Calculated properties

crystal & symmetry & case & method & remark & density of states within about 0.4 eV of the Fermi level [states/eV per atom] \\
\hline
hexagonal antiperovskite LiBa$_{3}$N & - & neutral vacancy on the Li sublattice (V$_\text{Li}$), 30-atom host supercell & r2SCAN+rVV10 & - & 0.756 \\
PtPdSe4 & P2/m & neutral Pt vacancy, 24-atom cell & rVV10 & doubtful: the cell, or its vacuum, may be too small for this result & 0.454 \\
Ta$_{2}$BP & R$\bar{3}$m & neutral vacancy on the Ta sublattice (V$_\text{Ta}$), 28-atom host supercell & r2SCAN & - & 0.349 \\
CuC$_{2}$N$_{2}$S$_{2}$ & - & Li-on-Cu substitution (Li$_\text{Cu}$) in a sheet, site fraction 1/5 & RPBE & - & 0.296 \\